Simulation summary

With PBE, we obtain for a two-dimensional crystal of Ga2SeTe2 (using the Sb2SeTe2 cell parameters) (remark: doubtful) a work function of 5.32 eV.
Calculations on a sheet of ZrSnSe4 (+0.5% uniaxial strain along a shortest lattice vector) with PBEsol yield a work function of 5.85 eV.
Calculations on a two-dimensional crystal of NbMoSe4 with r2SCAN yield a work function of 5.66 eV.
Calculations on a sheet of NbSSe (+1.5% uniaxial strain in its plane, at right angles to a shortest lattice vector, other dimensions held) with PBE (remark: doubtful) yield a work function of 5.65 eV.
Calculations on a sheet of W2SnS5Se with LDA (remark: doubtful) yield a work function of 5.75 eV.
With PBE, we obtain for a two-dimensional crystal of GeSSe (uniaxial strain of +2.4% in the sheet plane, transverse to the shortest primitive vector) (remark: doubtful) a work function of 5.58 eV.
With rev-vdW-DF2, we obtain for a two-dimensional crystal of GeSb2Se4 (uniaxial strain of +1% in the sheet plane, transverse to the shortest primitive vector) a work function of 5.04 eV.
Calculations on a two-dimensional crystal of NbMoO4 with PBEsol yield a work function of 7.36 eV.
Calculations on a two-dimensional crystal of TaTiS4 with PBEsol yield a work function of 6.01 eV.
With PBEsol, we obtain for a two-dimensional crystal of Ti2GeO2 (using the Ta2GeO2 cell parameters) a work function of 5.39 eV.
With r2SCAN, we obtain for a two-dimensional crystal of HfTiSe2Te2 (using the HfZrSe2Te2 cell parameters) (remark: doubtful) a work function of 5.01 eV.
With PBEsol, we obtain for a two-dimensional crystal of Hf3ZrSe4Te4 (biaxial strain ε∥ = -3%) (remark: doubtful) a work function of 4.94 eV.
Calculations on a two-dimensional crystal of ReSTe (using the WSTe cell parameters) with r2SCAN (remark: doubtful) yield a work function of 3.76 eV.
With PBE, we obtain for a sheet of TiSnSe4 (+1.6% biaxial strain in its plane) a work function of 5.90 eV.
Calculations on a two-dimensional crystal of C with HSE06 (remark: doubtful) yield a work function of 4.30 eV.
Calculations on a two-dimensional crystal of MoReS4 with LDA yield a work function of 4.70 eV.